## Bi₃Cu₂Sb₃O₁₄ (R3̄m)
r²SCAN results
share of sunlight that a flat surface absorbs: 83 %
transmittance of daylight through a film 200 nm thick: 48 %
plasmonic quality −ε1/ε2 at 555 nm: 0.00
reflectance at 555 nm: 18 %

## SmZrSn (P4/nmm)
r²SCAN results
share of sunlight that a flat surface absorbs: 51 %
transmittance of daylight through a film 200 nm thick: 0.00 %
plasmonic quality −ε1/ε2 at 555 nm: 0.00
reflectance at 555 nm: 50 %

## μ-W₆Fe₇
r²SCAN results
share of sunlight that a flat surface absorbs: 36 %
transmittance of daylight through a film 10 nm thick: 15 %
plasmonic quality −ε1/ε2 at 633 nm: 0.07
reflectance at 633 nm: 62 %
contrast of the reflectance between polarisations at 633 nm: 2 points
mean ε2 of the transitions between bands from 800 to 2500 nm: 62.0

## Co₂AlB₂ (Cmmm)
r²SCAN results
share of sunlight that a flat surface absorbs: 50 %
transmittance of daylight through a film 10 nm thick: 39 %
plasmonic quality −ε1/ε2 at 532 nm: 0.00
reflectance at 532 nm: 38 %

## Bi2Ru2O7 (Fd-3m)
r²SCAN results
share of sunlight that a flat surface absorbs: 67 %
transmittance of daylight through a film 10 nm thick: 68 %
plasmonic quality −ε1/ε2 at 633 nm: 0.00
reflectance at 633 nm: 15 %
mean ε2 of the transitions between bands from 800 to 2500 nm: 16.9
mean absorption of a small sphere in water from 700 to 1350 nm: 14.11 μm² per μm³